r²SCAN predicts that the Ba₂La₂O₁₂W₂Zn(0001) surface (R3̄) (top layer Ba, then 3 O) has a surface relaxation Δz of the outer Ba atoms (relative to the slab center, outward positive) of -0.22 Å. r²SCAN predicts that the (110) surface of AgPdAuF6 (P42nm) (ending in F over 2 F) has a surface relaxation Δz of the outer F atoms (relative to the slab center, outward positive) of 0.04 Å. r²SCAN+U gives the MgV₄O₁₀·4H₂O(101) surface (P1̄) (top layer OH, then H) a surface relaxation Δz of the outer H atoms (relative to the slab center, outward positive) of -0.06 Å and a surface relaxation Δz of the outer O atoms (relative to the slab center, outward positive) of -0.33 Å. r²SCAN gives the olivine-type GeHoNaO₄(101) surface (top layer half a layer of Na, then 3 O) a surface relaxation Δz of the outer Na atoms (relative to the slab center, outward positive) of -0.30 Å. r²SCAN gives the Ge₃Nb₅(110) surface (I4/mcm) (top layer half a layer of Ge, then 2 Nb) a surface relaxation Δz of the outer Ge atoms (relative to the slab center, outward positive) of -0.09 Å. r²SCAN predicts that the (0001) surface of Au2InGa2 (P63/mmc) (ending in Ga over Au) has a surface relaxation Δz of the outer Ga atoms (relative to the slab center, outward positive) of -0.27 Å. r²SCAN predicts that the chalcopyrite As₂MgSi(101) surface (top layer half a layer of As, then Mg) has a surface relaxation Δz of the outer As atoms (relative to the slab center, outward positive) of -0.34 Å. r²SCAN predicts that the GaHo₃O₆(010) surface (Cmc2₁) (top layer 2 O, then O) has a surface relaxation Δz of the outer O atoms (relative to the slab center, outward positive) of -0.42 Å. r²SCAN+rVV10 gives the Hg₂MgS₃(100) surface (Cmc2₁) (top layer HgS, then MgS) a surface relaxation Δz of the outer S atoms (relative to the slab center, outward positive) of 0.11 Å and a surface relaxation Δz of the outer Hg atoms (relative to the slab center, outward positive) of -0.44 Å. r²SCAN predicts that the (100) surface of EuB6 (Pm-3m) (ending in half a plane of Eu over B) has a surface relaxation Δz of the outer Eu atoms (relative to the slab center, outward positive) of -0.38 Å. r²SCAN gives the C₂HfNb₂(001) surface (Immm) (top layer half a layer of Hf, then C) a surface relaxation Δz of the outer Hf atoms (relative to the slab center, outward positive) of -0.20 Å. r²SCAN predicts that the (104) surface of Rh4In3Ga (P4/mmm) (ending in Rh4In3Ga over Rh4In3Ga) has a surface relaxation Δz of the outer Ga atoms (relative to the slab center, outward positive) of -0.11 Å. r²SCAN gives the C15b Cu₅Zr(100) surface (top layer half a layer of Cu, then 2 Cu) a surface relaxation Δz of the outer Cu atoms (relative to the slab center, outward positive) of -0.42 Å. r²SCAN gives the Ca₃S₄Sn(001) surface (P4/mmm) (top layer half a layer of SnS, then CaS) a surface relaxation Δz of the outer Sn atoms (relative to the slab center, outward positive) of -0.16 Å and a surface relaxation Δz of the outer S atoms (relative to the slab center, outward positive) of -0.09 Å. r²SCAN gives the Ir₃MgSi₇(0001) surface (R3̄c) (top layer half a layer of Mg, then 3 Si) a surface relaxation Δz of the outer Mg atoms (relative to the slab center, outward positive) of -0.35 Å. r²SCAN predicts that the B₈Nb₇Ru₆(101̄0) surface (P6/m) (top layer Ru, then NbRu) has a surface relaxation Δz of the outer Ru atoms (relative to the slab center, outward positive) of -0.14 Å.